Calculated properties

Q: What does r2SCAN meta-GGA give for PrRhGe in Pnma?
A: The formation energy is -0.92 eV per atom.

Task: estimate the DFT (PBEsol) result for InNi3Se2Sn in R-3m, no. 166.
Answer: formation energy -0.35 eV per atom

Q: What does r2SCAN+rVV10 give for T2-Al2C2Mg in P-3m1, no. 164?
A: The formation energy is -0.20 eV per atom.

Q: What does r2SCAN+rVV10 give for Ba4Zr3S10 in I4/mmm?
A: The formation energy is -2.19 eV per atom.

Task: estimate the r2SCAN meta-GGA result for LuSn2 in Cmcm, no. 63.
Answer: formation energy -0.51 eV per atom

Q: What does optB86b-vdW give for Se5Zr in Cmcm, no. 63?
A: The formation energy is -0.71 eV per atom.

Q: What does r2SCAN meta-GGA give for SrBON in P21/c?
A: The formation energy is -2.18 eV per atom.

Q: What does r2SCAN meta-GGA give for F5Sr2 in Ibam, no. 72?
A: The formation energy is -3.61 eV per atom.

Task: estimate the r2SCAN meta-GGA result for Ag3Pd4 in Immm, no. 71.
Answer: formation energy -0.05 eV per atom

Q: What does HSE06 hybrid DFT give for HfK2O9Si3 in P63/m, no. 176?
A: The formation energy is -2.96 eV per atom.

Q: What does DFT (PBEsol) give for YCu2Ge2 in I4/mmm?
A: The formation energy is -0.57 eV per atom.

Task: estimate the r2SCAN meta-GGA result for Cu4MnTe4 in I-42m, no. 121.
Answer: formation energy -0.19 eV per atom